DFT results

| Crystal | Space group | Case | Theory | Remark | Result |
|---|---|---|---|---|---|
| cubic Cr$_{2}$CoGe | F-43m | - | PBEsol | doubtful | electronic DOS in a window of about ±0.2 eV centered on the Fermi energy 0.980 states/eV per atom; mean carrier speed at the Fermi energy 1.576 10⁵ m/s; spin polarization P close to the Fermi level 85.13 %; VRH shear modulus G 67.98 GPa; Hill Young's modulus E$_{H}$ 183.4 GPa; C$_{11}$ 264.2 GPa |
| tetragonal CaMgLa$_{2}$ | P4/mmm | - | HSE06 | - | electronic DOS in a window of about ±0.2 eV centered on the Fermi energy 0.659 states/eV per atom; mean carrier speed at the Fermi energy 3.064 10⁵ m/s |
| triclinic Ca$_{2}$AgTeO$_{6}$ | P1 | - | PBEsol | - | a 5.447 angstrom; lattice constant b 5.558 angstrom; c lattice constant 5.787 angstrom |
| hexagonal MgTa$_{3}$B$_{8}$ | P6/mmm | $\mathrm{H_{i}}^{0}$ defect, 48-atom cell | r2SCAN | - | electronic DOS in a window of about ±0.4 eV centered on the Fermi energy 0.206 states/eV per atom |
| tetragonal TaVMoRu | P4mm | $\mathrm{W_{Mo}}$ defect, 1 in 8 | r2SCAN | - | electronic DOS in a window of about ±0.4 eV centered on the Fermi energy 0.533 states/eV per atom |
| tetragonal TaPt$_{6}$Al | P4/mmm | - | PBEsol | - | electronic DOS in a window of about ±0.4 eV centered on the Fermi energy 0.305 states/eV per atom |
| MgGeO$_{3}$ | - | (110) film, about 8 Å thick | r2SCAN | - | calculated band gap 2.53 eV |
| Zr2NbCN2 | I4/mmm | neutral Zr vacancy, 30-atom cell | r2SCAN | - | average nearest-neighbor outward relaxation at the defect site 0.108 angstrom; largest host-atom relaxation distance 0.162 angstrom |
| monoclinic InGa$_{3}$AlP$_{5}$ | Cm | (010) surface plane, 3.9 Å film | r2SCAN | - | conduction band minimum below the vacuum level 3.64 eV |
| hexagonal ZrN | P-62m | - | AM05 | - | electronic DOS in a window of about ±0.4 eV centered on the Fermi energy 0.582 states/eV per atom |
| trigonal ordered WSe$_{0.5}$Te$_{1.5}$ | P-3m1 | $\mathrm{As_{Se}}$ defect, 1 in 8 | SOGGA | doubtful: it includes the strain energy of another functional's geometry | substitutional energy 1.44 eV |
| Zr2TiPdNi3P4 | Pm | - | SevenNet-l3i5 (machine-learned potential) | - | polycrystalline shear wave velocity 3.076 km s⁻¹; Debye characteristic temperature from elastic data 417.6 K |
| YVGe | P4/nmm | (100) surface, 7.7 Å film | LDA | - | electronic DOS in a window of about ±0.2 eV centered on the Fermi energy 0.995 states/eV per atom; largest local spin magnetic moment μ$_{spin}$ 0.000 Bohr magnetons |
| monoclinic Ti$_{8}$Ir$_{2}$Ga | C2/m | (110) surface plane, 8.2 Å film | r²SCAN+D3(BJ)+SOC | - | electronic DOS in a window of about ±0.2 eV centered on the Fermi energy 1.015 states/eV per atom |
| rhombohedral NiCu$_{3}$Al$_{3}$ | R3m | (11-20) surface plane, 5.4 Å film | HSEsol | - | WF 4.09 eV |
| tetragonal Na$_{2}$MgSnSe$_{4}$ | I-4 | - | PET-OMat-S (machine-learned potential) | doubtful: it relaxed to a cell whose proportions differ from the given one's by over 8% | volume 30.8 Å^3/atom |
| Cs2Li3I5 | C2/m | - | r2SCAN | - | volume 39.5 Å^3/atom |
| monoclinic ordered InAs$_{0.4}$Sb$_{0.6}$ | Cm | - | SevenNet-l3i5 (machine-learned potential) | - | enthalpy of formation -0.16 eV atom⁻¹ |
| SrNiCu2Ga4 | R-3m | (10-10) surface, 3.6 Å film | HSE03 | doubtful: it includes the strain energy of another functional's geometry | specific surface energy 1.06 J m-2 |
| PuTe2 | P4/nmm | (001) surface, 8.7 Å film | HSE06 | - | calculated band gap 0.00 eV |
| tetragonal TaNbPd | P4/nmm | (100) surface plane, 4.9 Å film | r²SCAN+SOC | - | specific surface energy 2.61 J m-2 |
| Ta2WMoSe8 | P3m1 | P substituting for Se (site 1 of 8), 1 in 24 | r²SCAN+D3(BJ) | - | electronic DOS in a window of about ±0.4 eV centered on the Fermi energy 0.337 states/eV per atom |
| tetragonal U$_{2}$Pt$_{2}$In | P4$_{2}$/mnm | (100) surface plane, 3.7 Å film | PBEsol | - | electronic DOS in a window of about ±0.2 eV centered on the Fermi energy 2.637 states/eV per atom; spin polarization P close to the Fermi level 54.59 %; largest local spin magnetic moment μ$_{spin}$ 1.973 Bohr magnetons |
| tetragonal CaNiSb$_{2}$ | P4/nmm | (100) surface plane, 6.5 Å film | PBEsol | - | WF 3.71 eV |
| orthorhombic Cr$_{2}$CoC | Pnma | - | PBEsol | - | enthalpy of formation -0.13 eV atom⁻¹ |
| triclinic Rh$_{2}$Cu$_{5}$ | P-1 | $\mathrm{Zn_{Cu}}$ defect (next to 8 Cu and 4 Rh), 1 in 20 | PET-MAD-S 1.6 (machine-learned potential) | - | substitutional energy -0.76 eV |
| tetragonal CrRu$_{2}$Zn | P4/mmm | $\mathrm{Mg_{Zn}}$ defect, 25% Mg | r2SCAN | - | electronic DOS in a window of about ±0.4 eV centered on the Fermi energy 0.765 states/eV per atom |
| orthorhombic LaCo$_{2}$Zn$_{5}$ | Immm | (010) surface plane, 7.2 Å film | HSE12s | - | WF 3.88 eV |
| rhombohedral Ba$_{8}$Sr$_{6}$Ir | R-3 | (0001) surface plane, 14.1 Å film | r²SCAN+D3(BJ)-ATM | - | electronic DOS in a window of about ±0.2 eV centered on the Fermi energy 1.203 states/eV per atom |
| orthorhombic Ta$_{2}$ReMn | Pmma | - | MACE-MPA-0 (machine-learned potential) | - | VRH shear modulus G 134.4 GPa; Hill Young's modulus E$_{H}$ 352.2 GPa; maximum zone-centre vibrational frequency of the computational cell 270.4 cm⁻¹; VRH Poisson's ratio 0.310; polycrystalline longitudinal sound velocity 5.506 km s⁻¹; polycrystalline shear wave velocity 2.888 km s⁻¹ |
| hexagonal Mg$_{2}$RuGa | P6$_{3}$/mmc | (10-10) surface plane, 14.9 Å film | PBEsol | - | calculated band gap 0.00 eV |
| rhombohedral La$_{5}$NS$_{4}$ | R-3m | (11-20) surface plane, 6.0 Å film | r2SCAN | - | calculated band gap 0.00 eV |